Calculated properties

BaFeCoP2 (space group I-4m2), (100) slab, 3.7 Å film by HSE12s (remark: doubtful) -> work function 4.01 eV
Ge4C (space group R-3m), (11-20) slab, 3.7 Å film by DFT (PBEsol) -> work function 4.71 eV
Sr6Pt2Au (space group P-31m), (11-20) slab, 14.8 Å film by HISS -> work function 2.58 eV
TiNb2Mo (space group Fm-3m), (110) slab, 6.8 Å film by r2SCAN meta-GGA -> work function 4.58 eV
CaY4Rh5 (space group P4/mmm), (110) surface, 9.6 Å film by DFT (PBEsol) -> work function 3.57 eV
TaNi2Al3 (space group P4/mmm), (110) slab, 8.1 Å film by vdW-DF3-opt2 -> work function 4.69 eV
TiTa (space group P4/nmm), (100) slab, 4.9 Å film by r2SCAN meta-GGA -> work function 3.53 eV
Nb4Ru (space group C2/m), (001) slab, 8.5 Å film by WC -> work function 3.38 eV
MgSc2Ir (space group P4/mmm), (110) slab, 8.8 Å film by HSE06 hybrid DFT -> work function 3.67 eV
In2Te (space group Cmcm), (100) slab, 4.3 Å film by HSE06 hybrid DFT -> work function 4.49 eV
VIr3 (space group P63/mmc), (0001) slab, 8.6 Å film by vdW-DF-cx -> work function 5.57 eV
ScZr3In3 (space group P63/m), (0001) surface, 7.3 Å film by r2SCAN meta-GGA -> work function 4.06 eV